The (10-11) facet of rhombohedral sodium barium arsenide (Na4BaAs2) [R-3m, no. 166] (12.8 Å thin film) was studied in PBEsol, where its VBM depth below vacuum equals 1.5 eV.